DFT results

At the r2SCAN meta-GGA level, the yttrium gallium sulfide YGaS₃ in Pnma shows a ρ of 4.263 g/cc, an average nearest-neighbour interatomic distance of 2.473 Å, a cell length a of 6.935 Å, a unit-cell edge length b of 9.105 Å, a c lattice constant of 6.287 Å and a mean first-shell distance ⟨R⟩ for the S site of 2.536 Å.
According to DFT (PBEsol), SiGe3 in P3m1 (+1.5% biaxial strain in the (0001) plane) has a strain energy of 5.021 meV per atom and a mean in-plane stress (negative in compression) of 2.525 GPa.
At the r2SCAN meta-GGA level, CaScAl6 in P4/mmm shows a cell length a of 4.183 Å, a c lattice constant of 8.342 Å, a ρ of 2.809 g/cc, an average nearest-neighbour interatomic distance of 2.920 Å, a shortest Sc–X distance (X in the first shell) of 2.907 Å and a longest center-to-vertex distance in the Sc coordination polyhedron of 2.958 Å.
At the DFT (PBEsol) level, Gd4PtHg2Ga in Pmmm shows a cell length a of 3.602 Å, a unit-cell edge length b of 7.074 Å, a c lattice constant of 7.356 Å, a ρ of 11.47 g/cc, an average nearest-neighbour interatomic distance of 3.073 Å and a shortest Gd–X distance (X in the first shell) of 3.021 Å.
According to DFT (PBEsol), the Ru-Ag-Ni-Al compound Ru₃Ag₂NiAl₂ in P4/mmm has a net magnetization of 0.24 μ_B/atom.
According to r2SCAN meta-GGA, the Ta-Co-Ir compound TaCoIr in P6₃/mmc has a ρ of 17.35 g/cc, an average nearest-neighbour interatomic distance of 2.517 Å, a cell length a of 4.234 Å, a c lattice constant of 5.327 Å and a mean distance between the iridium site and the 12 closest atoms of 2.764 Å.
At the SG4 level, Cd3Hg3Se5Te in P3m1 shows an elastic constant C44 of 12.01 GPa, a ν_H of 0.372, a longitudinal wave velocity of the polycrystalline aggregate of 3.136 km/s, a polycrystalline shear wave velocity of 1.417 km/s and a Θ_D (elastic) of 153.8 K.
At the HSE06 hybrid DFT level, the lithium cobalt oxide Li₄Co₇O₁₆ in P2₁ shows a cell volume per atom of 9.5 Å³/atom.